Simulation summary

At the r2SCAN level, CuSbF7 [Imma, #74] shows a constant-volume specific heat capacity at 298 K of 0.576 J/g·K.

At the r2SCAN+U level, dibarium ferrite [Imma, #74] shows a constant-volume specific heat capacity at 298 K of 0.404 J/g·K.

At the r2SCAN+U level, Li2FeF5 [C2/c, #15] shows a constant-volume specific heat capacity at 298 K of 0.995 J/g·K.

At the r2SCAN+U level, cavoite (CaV3O7) shows a constant-volume specific heat capacity at 298 K of 0.655 J/g·K.

At the r2SCAN level, Dy3CuSnSe7 [P63, #173] shows a constant-volume specific heat capacity at 298 K of 0.235 J/g·K.

At the r2SCAN level, BaMg2S3 [Immm, #71] shows a constant-volume specific heat capacity at 298 K of 0.485 J/g·K.

At the r2SCAN level, MgMnCr4Se8 [F-43m] shows a constant-volume specific heat capacity at 298 K of 0.353 J/g·K.

According to r2SCAN, Ba7Ti(BO3)6 [R-3, #148] has a constant-volume specific heat capacity at 298 K of 0.407 J/g·K.

According to r2SCAN+U, LaNiTeO6 [C2, #5] has a constant-volume specific heat capacity at 298 K of 0.399 J/g·K.

According to r2SCAN, perovskite NaSbO3 [Pnma] has a constant-volume specific heat capacity at 298 K of 0.499 J/g·K.

At the r2SCAN level, BaCuInF7 [C2/c, #15] shows a constant-volume specific heat capacity at 298 K of 0.483 J/g·K.

According to r2SCAN+rVV10, Ba2Zr3S8 [C2/m] has a constant-volume specific heat capacity at 298 K of 0.371 J/g·K.